{"formula": "Ba2TaO4", "sg": "I4/mmm", "xc": "DFT-HSE06", "calculated density [g/cm³]": 7.74, "E_hull (compound itself excluded from the hull) [meV per atom]": 82}
{"formula": "lead metatantalate", "sg": "Pm", "xc": "DFT-r2SCAN", "calculated density [g/cm³]": 8.79, "E_hull (compound itself excluded from the hull) [meV per atom]": 20, "cohesive energy per atom [eV per atom]": 6.72}
{"formula": "Sc2B3", "sg": "Cmcm", "xc": "DFT-r2SCAN", "calculated density [g/cm³]": 3.56, "cohesive energy per atom [eV per atom]": 6.09, "N(E_F) [per eV per atom]": 0.295}
{"formula": "Ba2Hf2Ge3O12", "sg": "P21", "xc": "DFT-r2SCAN", "calculated density [g/cm³]": 6.15, "E_hull (compound itself excluded from the hull) [meV per atom]": 14, "cohesive energy per atom [eV per atom]": 6.09}
{"formula": "Li3Ag3PbBr8", "sg": "R-3m", "xc": "r2SCAN+rVV10", "calculated density [g/cm³]": 5.41, "E_hull (compound itself excluded from the hull) [meV per atom]": 40, "cohesive energy per atom [eV per atom]": 3.00}
{"formula": "VMoH4", "sg": "P4/mmm", "xc": "DFT-r2SCAN", "calculated density [g/cm³]": 6.11, "E_hull (compound itself excluded from the hull) [meV per atom]": 21, "cohesive energy per atom [eV per atom]": 3.39, "N(E_F) [per eV per atom]": 0.40}
{"formula": "stannite Ag2ZnSiSe4", "sg": "I-42m", "xc": "DFT-r2SCAN", "calculated density [g/cm³]": 5.37, "E_hull (compound itself excluded from the hull) [meV per atom]": 42, "cohesive energy per atom [eV per atom]": 3.18}
{"formula": "ordered ZnTe0.75Se0.25", "sg": "P-43m", "xc": "r2SCAN+rVV10", "calculated density [g/cm³]": 5.63, "E_hull (compound itself excluded from the hull) [meV per atom]": 18, "cohesive energy per atom [eV per atom]": 2.71}